DFT results

intermetallic NbCoIrZn (#216) | DFT (r2SCAN) | N(E_F): 0.33 per eV per atom
ScPt2Sn2 (P21/m) | DFT (r2SCAN) | N(E_F): 0.36 per eV per atom